Within optB86b-vdW, Mg3MoAs4 (Pmn2_1) (remark: doubtful) is found to have a directionally averaged hole effective mass (harmonic mean) of 0.660 m_e.
Within LAK, NaMg3ZnPAs2 (Pmm2) (remark: doubtful) is found to have a directionally averaged hole effective mass (harmonic mean) of 0.419 m_e.
Within LDA, CaCdAl8O14 (C2) (remark: doubtful) is found to have a directionally averaged hole effective mass (harmonic mean) of 1.489 m_e.
SbOCl2Br (C2/m) was studied in r²SCAN-L, where its directionally averaged hole effective mass (harmonic mean) equals 2.250 m_e.
BeMg3TeS3 (R3m) was studied in r²SCAN+D4, where its directionally averaged hole effective mass (harmonic mean) equals 0.723 m_e.
Cu2Al2Se3Te (C2) was studied in WC, where its directionally averaged hole effective mass (harmonic mean) equals 0.285 m_e.
LiZrRuP (F-43m) was studied in r2SCAN, where its directionally averaged hole effective mass (harmonic mean) equals 0.637 m_e.
SrAl2P2 (R-3m) was studied in OFR2 (remark: doubtful: the gap is so narrow that the bands may be inverted), where its directionally averaged hole effective mass (harmonic mean) equals 0.215 m_e.
Within LAK, Li4NBr (R-3m) (remark: doubtful) is found to have a directionally averaged hole effective mass (harmonic mean) of 1.104 m_e.
Si2GeS6 (Fdd2) was studied in GAM (remark: doubtful), where its directionally averaged hole effective mass (harmonic mean) equals 2.413 m_e.
Within EV93, Cd8S3SeTe4 (P3m1) is found to have a directionally averaged hole effective mass (harmonic mean) of 0.312 m_e.
Fr2KYCl6 (Fm-3m) was studied in PBEsol (remark: doubtful), where its directionally averaged hole effective mass (harmonic mean) equals 2.322 m_e.
Within r2SCAN, Y2InAlN4 (P3m1) is found to have a directionally averaged hole effective mass (harmonic mean) of 0.480 m_e.
Within r2SCAN, Cs2Pb2BrCl5 (Cm) is found to have a directionally averaged hole effective mass (harmonic mean) of 0.853 m_e, a Γ-point frequency of the computational cell's topmost phonon branch of 224.0 cm^-1 and a mixing energy relative to CsPbBr3 and CsPbCl3 in the Cmcm structure of 0.669 meV/atom.
Within mBJ, AgGeP (R3m) is found to have a directionally averaged hole effective mass (harmonic mean) of 0.402 m_e.
KBaGaO3 (C2/m) was studied in r2SCAN (remark: doubtful), where its directionally averaged hole effective mass (harmonic mean) equals 1.626 m_e.
K2SrCd2S4 (C2/m) was studied in r2SCAN (remark: doubtful), where its directionally averaged hole effective mass (harmonic mean) equals 1.064 m_e.
MgCd2Zn2Te5 (R3m) was studied in r2SCAN, where its directionally averaged hole effective mass (harmonic mean) equals 0.306 m_e.
Within r2SCAN, Cs5AuCl4 (I4/mmm) is found to have a directionally averaged hole effective mass (harmonic mean) of 0.780 m_e.
Within PBEsol, CsAu2Cl2I (P2_1/m) (remark: doubtful: two programs disagree under PBEsol) is found to have a directionally averaged hole effective mass (harmonic mean) of 1.546 m_e.
Within LDA, CaAl2B2O7 (R32) (remark: doubtful) is found to have a directionally averaged hole effective mass (harmonic mean) of 4.245 m_e.
Within LDA, ordered Cd0.8Zn0.2S (I-4m2) is found to have a directionally averaged hole effective mass (harmonic mean) of 0.300 m_e.
Within r²SCAN+D3(BJ), InGa2TeSe2 (P3m1) is found to have a directionally averaged hole effective mass (harmonic mean) of 0.223 m_e.
Within r²SCAN+D3(BJ), ordered Ag2Te0.5Se0.5 (P4mm) is found to have a directionally averaged hole effective mass (harmonic mean) of 0.340 m_e.